DFT results

Formula, Symmetry, Theory, Remark, Formation energy [eV atom⁻¹]
Zr2Ti3WC6, "P4/mmm, No. 123", DFT (LDA), doubtful: it includes the strain energy of another functional's geometry, -0.76
Ca3Sc4O9, R-3, DFT-PBEsol, -, -3.33
Li2Ga2SeSTe2, "P1, No. 1", DFT (r2SCAN), -, -0.92
Ag2CuAuGa8, "I4/mmm, No. 139", rev-vdW-DF2, -, -0.06
Sc6BiAs2Se3, C2/m, BEEF-vdW, -, -1.33
Ag2In2Zr2Te3Se3, "Pm, No. 6", AM05, doubtful: it includes the strain energy of another functional's geometry, -0.61
Sc2GeO4, "R-3m, No. 166", SOGGA11, doubtful: it includes the strain energy of another functional's geometry, -1.80
RbGaF3, "P-1, No. 2", DFT (r2SCAN), -, -2.80